{"compound": "CdRb2SbH", "space_group": "P21/m", "system": "(010) surface plane, 9.4 Å thick layer", "method": "vdW-DF2", "remark": "doubtful: it includes the strain energy of another functional's geometry", "surface energy γ [J m-2]": 0.30}